{"formula": "low-density non-crystalline InGaZnO4 (mass density 5.24 g/cm³)", "case": "H atom (neighbours Zn at 1.74 Å (which has 4 O); nearest O at 2.22 and 2.39 Å) with the most spin in its sphere at interstitial H (charge 0; as H on metal; nearest metals Zn at 1.7 Å, Zn at 2.3 Å, Zn at 2.9 Å, Ga at 3.1 Å and In at 3.4 Å)", "xc": "LAK on r2SCAN geometries", "remark": "a learned potential made the glass; this form is never the stable one in HSE06", "local s spin magnetization inside the PAW sphere [electrons]": 0.273}